Computed values

crystal	case	method	remark	result
P42/nmc tetragonal HfO$_{2}$:N (3.12% of anion sites) with charge-compensating V_O (1.56% of O sites)	clamped to the polar phase's (001) plane at 0% biaxial strain, in its own lowest orientation, Hf32O61N2 cell	r2SCAN	the same calculation in r2SCAN+rVV10 missed its lab check; the tetragonal cell is distorted, and is tetragonal only on average	total energy difference with respect to the Pca2_1 ferroelectric film 59.8 meV per formula unit
(100)-oriented Si$_{0.5}$Ge$_{0.5}$ in the 2×1 dimer reconstruction with one chemisorbed H at every dimer atom	Mg atom (in C5H5Mg; bonded to 5 C, and to Si of the surface) of the adsorbed product of the step Si-H* + MgCp2 → Si-Mg(C5H5)* + CpH, coverage 0.82 per nm²	HSE06 ΔSCF on r2SCAN+rVV10 geometries	not checked against measurements; one random arrangement of the alloy; the product may have lower forms	ΔBE of Mg 2p3/2 vs. 10-fold C-coordinated Mg in gas-phase Mg(C5H5)2 -1.33 eV
CH$_{3}$CCH* → CH$_{3}$CC* + H* on Si/Ti-terminated Ti$_{5}$Si$_{3}$(0001)	-	r2SCAN+rVV10//rev-vdW-DF2	not checked against measurements; run without spin, with rev-vdW-DF2's change with spin added; the program warned about an electronic state	ΔE$_{r}$ (each adsorbed species calculated separately) -0.55 eV
clean (0001) surface of β-Si$_{3}$N$_{4}$	F atom (in C4F5; bonded to C; F-C 1.29 Å; one of 3 alike) of reacted octafluorocyclobutane (split into C4F5 (on N and Si) and 3 × F (on Si)), coverage 0.67 per nm²	r2SCAN on r2SCAN+rVV10 geometries	the surface is metastable, as it has a lower form; other products may be lower	Q$_{Bader}$ of F (ground state) -0.64 e; atoms-in-molecules (AIM) charge on F with the core vacancy present and its charge counted 0.07 e; Bader electrons gained by the adsorbate upon core-hole creation (overestimates the charge transfer) 0.24; difference between the highest and lowest initial-state F 1s shifts of like atoms 0.17 eV